First-principles data

CuNi$_{4}$Ca$_{2}$Ge$_{3}$ (P$\bar{4}$m2) by GGA-PBEsol -> near-Fermi-level density of states (DOS, window half-width ≈ 0.4 eV) 0.640 states/eV per atom
W$_{2}$O$_{3}$ (R$\bar{3}$c) by HSE -> theoretical energy gap 0.00 eV
Ga$_{2}$MnMg$_{6}$ (P$\bar{6}$2m) by DFT-LDA (remark: not the ground state) -> near-Fermi-level density of states (DOS, window half-width ≈ 0.2 eV) 0.635 states/eV per atom, spin polarisation in the vicinity of the Fermi level -49.66 %, maximum spin magnetic moment on a single atom 3.212 Bohr magnetons
Al6Sb5As (P-62m) by MACE-MPA-0 (machine-learned potential) -> formation energy -0.01 eV atom⁻¹
NbPo$_{2}$H (R3m), sheet, thickness of 2 layers by HSE06+D3 -> z$_{max}$ − z$_{min}$ of the atomic positions 11.52 Å, avg. interlayer spacing 7.522 Å
RhMoTaTi (F$\bar{4}$3m) by HSEsol+SOC -> near-Fermi-level density of states (DOS, window half-width ≈ 0.2 eV) 0.257 states/eV per atom, ⟨v$_{F}$⟩ 4.364 10⁵ m/s
Zn$_{2}$PdBa (R3m) by MACE-MPA-0 (machine-learned potential) -> compression modulus 40 GPa
Ca3SiO4Br2 (P-1), (010) surface, 14.6 Å film by GAM -> conduction band minimum below the vacuum level 1.90 eV